Calculated properties

crystal & system & functional & bond length H-N (at the defect) [Å] & distance H···N (to the nearest acceptor that the defect's H nearest to N faces) [Å] & bond length H-B (the shortest at the defect) [Å] \\
\hline
zinc-blende BN & H_i-H_i, charge 0, C3v symmetry & HSE06 at r2SCAN's lattice & 0.983 & 2.037 & 1.091 \\